a Si dangling bond (backed by three C) near the interface of nitrided SiO2 on the polar faces of 4H-SiC, 0.7 Å into the 4H-SiC from interface 1, the Si face, (0001), of 4H-SiC against nitrided SiO2, total charge 0, reaction: Si-F + H2O → Si-OH + HF / HISS + transition-state theory with a kT/h prefactor (remark: one path at one site in one model; an end point may not be fully relaxed; not checked against measurements) / decadic logarithm of the ZPVE-corrected rate constant of the reverse reaction in s⁻¹ at 125 °C: -6.5 / decadic logarithm of the ZPVE-corrected rate constant of the reverse reaction in s⁻¹ at 400 °C: 1.7
Si dangling bond (three O back bonds) near the SiO2/Si(001) interface (model 2), 2.6 Å into the amorphous SiO2 from interface 1, total charge +1, reaction: Si-H → bare Si + H on a nearby anion / r²SCAN + transition-state theory with a kT/h prefactor (remark: one path at one site in one model; the products have a lower arrangement; the same calculation in HSE06 missed its lab check) / decadic logarithm of the ZPVE-corrected rate constant of the reverse reaction in s⁻¹ at 125 °C: 9.0 / decadic logarithm of the ZPVE-corrected rate constant of the reverse reaction in s⁻¹ at 400 °C: 10.8